First-principles data

AuCu (Pm$\bar{3}$m, No. 221) by DFT-LDA (remark: doubtful: it includes the strain energy of another functional's geometry) -> energy relative to the P-6m2 structure -89.18 meV/atom
TiTa (Pm$\bar{3}$m, No. 221) by SCAN (remark: doubtful: it includes the strain energy of another functional's geometry) -> energy relative to the P-6m2 structure -37.89 meV/atom
BN (P6$_{3}$/mmc, No. 194), optimized from the NiAs prototype by r²SCAN (remark: doubtful: it includes the strain energy of another functional's geometry) -> energy relative to the P-6m2 structure 1969 meV/atom
β-InSe by LDA (VWN) (remark: doubtful: it includes the strain energy of another functional's geometry) -> energy relative to the P-6m2 structure 1.65 meV/atom
L11 NiCu by GGA-PBE (remark: doubtful: it includes the strain energy of another functional's geometry) -> energy relative to the P-6m2 structure -25.26 meV/atom
GaTe (R3m, No. 160) by DFT-LDA (remark: doubtful: it includes the strain energy of another functional's geometry) -> energy relative to the P-6m2 structure -1.43 meV/atom
LiPd (R$\bar{3}$m, No. 166) by r²SCAN (remark: doubtful: it includes the strain energy of another functional's geometry) -> energy relative to the P-6m2 structure 2.19 meV/atom
InGaN$_{2}$ (Pna2$_{1}$, No. 33) by r²SCAN -> energy relative to the P-6m2 structure -313.1 meV/atom